Simulation summary

When one impact of a neutral 15 eV Ar atom on rearranged amorphous Si3N4 with NH2 and NH groups (incidence ⊥ surface, N 1.12 Å off the incident axis at depth 4.2 Å, Si 0.41 Å off it at depth 5.2 Å, slab T = 0 K, depth from the top host atom (+ below, − above)) is calculated with r2SCAN molecular dynamics (remark: the total energy wasn't well conserved; one trajectory, not a mean; a learned potential made the glass), the kinetic energy (KE) of the substrate atoms at a simulation time of 286.3 fs is 2.88 eV.
When Mn-for-Hf substitution in a freestanding 1T-phase HfS2 monolayer is calculated with r2SCAN+rVV10 (remark: a lower bound, as the guest's own compounds aren't counted; not checked against measurements), the defect formation energy in the neutral charge state, Hf-rich limit, α-Mn reference is 3.45 eV and the defect formation energy in the neutral charge state, S-rich limit, α-Mn reference is -1.76 eV.
We ran transition-state theory on rev-vdW-DF2//r2SCAN+rVV10 on the reaction O-H* + MoCp2H2 → O-MoH2(C5H5)* + CpH (MoCp2H2 = bis(cyclopentadienyl)dihydridomolybdenum) at a full inhibitor layer of (dimethylamino)trimethylsilane (bound by SiMe3(NMe2) + H* → SiC3H9* + C2H7N; 2.7 per nm²) on amorphous Al2O3 surface bearing 7.2 OH groups per nm² (10 Pa gas pressure, 1.11 nm² cell) (remark: not checked against measurements; from a constrained structure, not a true saddle; one patch of a glass that a learned potential made; the slab has a lower form; with estimated vibrations) and found that its log10(k/s⁻¹) from the adsorbed state at 250 °C is -30.1.
When the gas-phase dissociative electron attachment e⁻ + SiCl(OMe) → Si(OMe) + Cl⁻ is calculated with r2SCAN-D4//ωB97X-D3(BJ) (remark: not checked against measurements), the thermochemical onset at 0 K is 1.06 eV.
When the gas-phase protolysis Ir(CH2CHCH2)(CO)3 + CH3OH → Ir(CH3O)(CO)3 + CH3CHCH2 is calculated with r2SCAN-D4//ωB97X-D3(BJ) (remark: the same calculation in ωB97M-V missed its lab check on activation energies), the activation enthalpy at 298 K relative to the separated reactants on the singlet surface is 46.2 kJ mol⁻¹.
We ran r2SCAN+rVV10//rev-vdW-DF2 on the reaction CCN* → CN* + C* on Rh(211) (remark: not checked against measurements; the slab's lower magnetic state isn't used) and found that its energy of reaction with all species adsorbed separately is -1.28 eV.
We ran transition-state theory on PBEsol with r2SCAN+rVV10's prefactor on Cu/Cu(111), single adatom at a B-type step with alternating Cu and Zn edge atoms (remark: the same calculation in r2SCAN+rVV10 missed its lab check on barriers; the added element's arrangement is assumed) and found that its hop frequency per pathway along the bottom of the step at 25 °C is 810000 s⁻¹, its hop frequency per pathway along the bottom of the step at 100 °C is 1.6e+07 s⁻¹, its hop frequency per pathway along the bottom of the step at 250 °C is 4.9e+08 s⁻¹ and its hop frequency per pathway along the bottom of the step at 400 °C is 3.3e+09 s⁻¹.
When a Cl atom (bonded to Hf, and to 2 Zr of the surface) of intact adsorbed HfCl4 on bare, unpassivated (-111) surface of the monoclinic polymorph of ZrO2 (surface coverage 0.75 nm⁻²) is calculated with HSE06 ΔSCF on r2SCAN+rVV10 geometries (remark: not checked against measurements; partly dissociated, with a bond stretched by over 18%), the Cl 2p3/2 core-level shift with respect to Hf-bound Cl in gaseous HfCl4 is -2.49 eV.
We ran RPBE//rev-vdW-DF2 on the HCN adsorbate on a tetragonal MoSi2(112) slab with Si termination and a pre-existing Si adlayer of 16.9 atoms/nm² (surface cell area 1.24 nm²) (remark: the same calculation in rev-vdW-DF2 missed its lab check on clean surfaces; the surface itself rearranges; the layer rearranges into a lower form than its reference; the layer has a lower arrangement that the search missed) and found that its E_ads (negative if bound) is -1.27 eV and its weakening of adsorption relative to the clean surface (positive if weaker) is -0.38 eV.
We ran a mean-field microkinetic model on RPBE//rev-vdW-DF2 (worse than guessing on published processes) on thermal atomic layer deposition of Ru on Ru(0001) from RuO4 and (CH3)2NNH2, with RuO4 dosed first (doses: 10 Pa for 2 s then 100 Pa for 10 s, with 5 s purges) (remark: this model missed its lab check; no growth of Ru, with solid RuO2 favoured; that may be false, as this functional puts deposition too far uphill) and found that its net Ru growth per cycle at 200 °C is 0.00 atoms/nm² and its net Ru growth per cycle at 300 °C is 0.00 atoms/nm².
When the ledge along [1-10] on the (110)-oriented surface of AlNi (Pm-3m, cubic) ((4 4 -1) vicinal, 11.4 Å terraces, step height 1 layer, no reconstruction, 2nd-lowest-energy edge termination (PBEsol, midpoint μ), min. CN = 7 at Ni, Al deficit 0.5 atoms/period vs bulk + terraces) is calculated with LDA on rescaled PBEsol geometries (remark: the same calculation in r2SCAN+rVV10 missed its lab check), the step energy per repeat unit at the midpoint of the pure-element chemical potential limits is 951 meV, the formation energy per unit length of step edge (chemical potentials centered between the pure-element bounds) is 237.0 meV/Å, the nickel-rich step-edge formation energy per repeat (μ_Ni at its pure-element value) is 596 meV and the aluminum-rich step-edge formation energy per repeat (μ_Al at its pure-element value) is 1306 meV.
When the reaction SiClI2* → SiI2* + Cl* on Co/Si-terminated CoSi2(110) is calculated with rev-vdW-DF2, the chlorine-silicon distance in the activated complex (bond being broken) is 2.60 Å, the imaginary frequency of the transition state (magnitude, rigid slab) is 104 cm⁻¹, the q_Bader(ads) at the TS is -0.35 e and the E_ZPE(TS) − E_ZPE(IS) is -0.02 eV.
We ran r2SCAN molecular dynamics on the recoil ejection of N from the surface of pristine HfN(100) (9.171 eV N recoil perpendicular to and away from the surface, outermost site, 5 N–Hf surface bonds, cell area 0.82 nm², 0 K, one run) and found that its restoring force on N at 4.86 fs is 2.46 eV/Å, its restoring force on N at 10.07 fs is 3.59 eV/Å, its restoring force on N at 14.99 fs is 4.30 eV/Å, its restoring force on N at 22.26 fs is 4.21 eV/Å, its restoring force on N at 32.68 fs is 1.90 eV/Å and its restoring force on N at 45.15 fs is 0.76 eV/Å.
We ran r2SCAN with half a core hole on an O atom (neighbours Ga at 1.82 Å (which has 4 O), Ga at 1.87 Å (4 O), Zn at 2.02 Å (5 O)) in amorphous mixed oxide of indium, gallium and zinc in the atomic proportions 1:1:4 (defect-free quenched model 2 in its rearranged, lower-energy state, convolved with a 1 eV broadening function, energy axis calibrated on the observed ZnO peak) (remark: not checked against measurements; a learned potential made the glass) and found that its O K-edge σ_abs at peak 1 of 4 is 1.12 Mb, its O K-edge absorption cross section at the 2nd of 4 peaks is 1.11 Mb, its σ_peak (O K-edge XAS, peak 3 of 4) is 0.50 Mb and its peak absorption cross section σ_peak at the oxygen K edge (4th peak out of 4) is 0.52 Mb.
We ran r2SCAN on the N(O) defect in sinoite (N2OSi2) (charge -1, atom: Si with 4 N at 1.62 to 1.77 Å, 1.6 Å from the defect) and found that its ground-state Bader charge of Si is 3.08 e and its Δq_Bader(Si) relative to the pristine bulk is -0.05 e.
When the reaction Si-O + H2 → Si-H + H-O of one molecule with one Si-O bond in BPSG (Si28B6P4O75 model, Si:B:P = 14:3:2) (at one 1.62 Å bond picked for a low product, with the attacked Si bonded to 4 O, and the leaving O to 1 B and 1 Si at an angle of 121° to the bond, at the transition state) is calculated with r2SCAN+rVV10 (remark: the glass is a bond-switching model; other bonds change too), the Bader charge on Si at the site of attack is 3.21 e, the Bader charge q(O) of the leaving atom is -1.51 e, the Bader effective charge of the attacking H atom from the molecule is -0.52 e and the QTAIM charge of the transferred H atom is 0.47 e.
We ran r2SCAN on the F(O)-V(O) associate in monoclinic HfO2 (O sites: CN = 4 to Hf, d_avg = 2.20 Å, and CN = 3 to Hf, d_avg = 2.08 Å, M = 0 μB (q = -1), 1 μB (q = -2)) (remark: a lower electronic state was found; one charge would lose its carrier to a band; such energies were too low in their lab check) and found that its vertical photoionisation energy for electron release from charge state -2 is 0.54 eV.
When a surface F atom (bonded to Si; 0.2 Å below the surface's top heavy atom; one of 6 alike) of F/a-SiO2 at 4.1 F atoms nm⁻² is calculated with PBEsol ΔSCF on r2SCAN+rVV10 geometries (remark: its lab check passed, but had no case like this; one small patch, and a learned potential made the glass; the surface is metastable, as it has a lower form), the F 1s photoelectron peak position on a vacuum-referenced binding-energy scale calibrated with one experimental line is 693.14 eV.
When the reaction SiH2Cl2(g) → SiH2Cl* + Cl* (dissociative adsorption) at the two atoms of one dimer (bare Ge and bare Ge) on otherwise H-covered Si(001)-2×1 (2.36 nm² cell) is calculated with r2SCAN+rVV10 (remark: not checked against measurements), the adsorption energy prior to reaction, negative for binding is -0.41 eV and the reaction energy with the separated reactants as the zero of energy, to the product is -1.68 eV.
We ran B2GP-PLYP-D3(BJ)//ωB97X-D3(BJ) on gaseous CHBr3 (name: tribromomethane) (remark: not checked against measurements) and found that its adiabatic ionization energy (rearranged cation) is 10.07 eV, its EA_adiab is 1.08 eV and its vertical photodetachment energy of the anion is 2.92 eV.
When BMe3 adsorbed on bare Ir(111) (coverage 0.98 per nm², reacted: split into BC2H6 (on Ir) and CH3 (on Ir), 1 B-C bond opened) is calculated with rev-vdW-DF2 (remark: the same calculation in r2SCAN+rVV10 missed its lab check; other products may be lower), the ΔE_ads, reactive, from the gas phase (exothermic < 0) is -0.67 eV.
We ran scalar-relativistic PBE0 on an isolated pair of neutral Kr and I atoms (lowest electronic state found, head-on collision, by centre-of-mass energy) (remark: not checked against measurements) and found that its distance of closest approach r0 at E = 1 eV is 2.570 Å, its distance of closest approach r0 at E = 3 eV is 2.274 Å, its distance of closest approach r0 at E = 10 eV is 1.922 Å, its distance of closest approach r0 at E = 30 eV is 1.587 Å, its distance of closest approach r0 at E = 100 eV is 1.244 Å and its distance of closest approach r0 at E = 300 eV is 0.951 Å.
When the In(i) defect in diamond cubic Si (Fd-3m, cubic) (in the lowest-lying minimum on its diffusion path) is calculated with PBEsol (remark: a rival form or path lies close; the same calculation in r2SCAN missed its lab check), the defect relaxation volume in charge state +1 at EF = E_VBM is 19.5 Å³ and the relaxation volume ΔV_rel of the +1 charge state, Fermi energy at the conduction band edge is 16.5 Å³.
We ran HSE06 + Boltzmann transport with a constant mean free path on NaO4Pd3 (Pm-3n, cubic) (r2SCAN-relaxed structure) (remark: not checked against measurements) and found that its orbital contribution to the transverse MR ratio (3-axis avg., B·λ = 100 T·nm) is 0.97 %, its orbital contribution to the transverse MR ratio (3-axis avg., B·λ = 1000 T·nm) is 31 %, its longitudinal orbital MR ratio [ρ(B) − ρ(0)]/ρ(0) at Bℓ = 100 T nm, three-axis mean is 0.21 % and its longitudinal orbital MR ratio [ρ(B) − ρ(0)]/ρ(0) at Bℓ = 1000 T nm, three-axis mean is 3.5 %.
We ran r2SCAN on the C–vacancy complex in Ti (P6_3/mmc, hexagonal) (C at a site neighboring 6 Ti) (remark: rough, from a coarse k-mesh) and found that its relaxation volume ΔV_rel is 3.0 Å³.
When an O atom (bonded to 1 In and 2 Ga; 2.92 Å from the defect) at an O vacancy holding one H (charge -1; as H on metal; the missing O was bonded to 2 Ga and 1 Zn; nearest metals Ga at 1.4 Å, Ga at 1.4 Å, Zn at 1.9 Å, Ga at 3.8 Å and In at 3.8 Å) in low-density amorphous InGaZnO4 (5.24 g/cm³) is calculated with HSE06 on r2SCAN geometries (remark: such values missed their lab check; a learned potential made the glass; metals trap two of the electrons, and in HSE06 such forms are almost never as stable as charge +1), the nuclear quadrupole coupling constant C_Q of ¹⁷O is 6.13 MHz.
When gaseous SbH(NHMe)2 (name: hydridobis(methylamido)antimony) is calculated with ωB97X-D3(BJ), the distance between the central Sb atom and a coordinating H atom is 1.708 Å, the distance between the central Sb atom and a coordinating N atom is 2.013 Å, the H–Sb–N angle is 91 deg and the nitrogen–antimony–nitrogen angle is 106 deg.
When the reaction O-H* + MoCl5 → O-MoCl4* + HCl at a full inhibitor layer of butanethiol (bound by BuSH + OH* → C4H9S* + H2O; 2.7 per nm²) on amorphous TiO2 surface bearing 4.1 OH groups per nm² (10 Pa gas pressure, 1.46 nm² cell) is calculated with transition-state theory on optB88-vdW//r2SCAN+rVV10 (remark: not checked against measurements; a lower path may exist; an unconfirmed saddle; one patch of a glass that a learned potential made; with estimated vibrations), the log10(k/s⁻¹) from the adsorbed state at 400 °C is 1.7.
When gaseous IrCp(CO)(CNMe)⁺ (doublet, cation of: carbonyl(cyclopentadienyl)(methyl isocyanide)iridium) is calculated with ωB97X-D3(BJ), the Hirshfeld charge q(Ir) is 0.19 e, the Hirshfeld charge on the Cp ligand is 0.38 e, the Hirshfeld charge on the CO ligand is 0.11 e, the Hirshfeld charge on the methyl isocyanide ligand is 0.33 e, the Hirshfeld spin population ρ_spin(Ir) is 0.55 and the Hirshfeld spin population on the Cp ligand is 0.27.
When hcp Os (r2SCAN-relaxed structure) is calculated with r2SCAN, the ⟨vF⟩ is 8.46 ×10⁵ m/s.
When tetragonal C2Y (I4/mmm, tetragonal) is calculated with r2SCAN + SOC + Boltzmann transport (remark: the same calculation in r2SCAN missed its lab check), the ρph along the a axis at 373 K is 24.0 uOhm cm, the electrical resistivity due to phonon scattering at 373 K, current along c is 12.9 uOhm cm and the direction-averaged phonon-limited resistivity at 373 K is 18.7 uOhm cm.
When the gas-phase dissociation MgCp(NHMe) → MgCp + NHMe is calculated with PBE0-D3(BJ)//ωB97X-D3(BJ) (remark: not checked against measurements), the bond strength (BDE, 0 K) is 2.94 eV.